crystal	symmetry	system	functional	remark	result
RbIn31	I4/mmm, No. 139	-	DFT-PBEsol	-	net magnetic moment 0.00 μB/atom
Zn2InAl3Se8	P-4	-	DFT-HSE06	-	computed least direct gap 2.88 eV; computed band gap with spin-orbit coupling 2.74 eV
half-Heusler ThPtSn	-	-	DFT-r2SCAN	-	electronic permittivity by r2SCAN 21.94
Mn4N3	Cmmm, No. 65	(201)-oriented surface	DFT-r2SCAN	-	adsorption energy of whole NH3 in r2SCAN -0.48 eV
Sc2Os	I4/mcm, No. 140	(211)-oriented surface	DFT-r2SCAN	-	surface energy 1.58 J/m2
Ge5Sb2Te5	P3m1	-	DFT-r2SCAN	-	density 5.97 g/cm³; energy above competing phases 60 meV/atom; cohesive energy 3.01 eV/atom
TiFe3Co8Ge4	Pm-3m, No. 221	-	DFT-r2SCAN	-	formation energy -0.27 eV/atom
LiPtAsS2	P2_1, No. 4	(001)-oriented surface, against: InP	band alignment in G0W0 (on r2SCAN's bands)	about 0.5 eV less on a face of like energy	limiting barrier from InP by G0W0 0.42 eV
Ta4Ni2Pt3	Immm	-	DFT-r2SCAN	-	formation energy -0.51 eV/atom
CaNdSc4O8	P2_1/c, No. 14	(001)-oriented surface	DFT-r2SCAN	-	work function 3.35 eV
FeCo3	Pm-3m, No. 221	-	DFT-r2SCAN	-	largest atomic moment 2.92 μB; magnetisation 2.15 T; size of the spin polarisation at Fermi level 54 %; lead of parallel spins over the best other order 191 meV per magnetic atom
NbGeAs	P4/nmm	-	r2SCAN+rVV10	-	net magnetic moment 0.00 μB/atom